Calculated properties

With PBEsol, we obtain for Na4SSe (space group P4/mmm) (+2% biaxial strain in the (001) plane) a lowest zone-center optical phonon frequency (negative if imaginary) of 109.0 cm^-1.
With SevenNet-l3i5 (machine-learned potential), we obtain for NbMoN (space group P3m1) a lowest zone-center optical phonon frequency (negative if imaginary) of 108.1 cm^-1.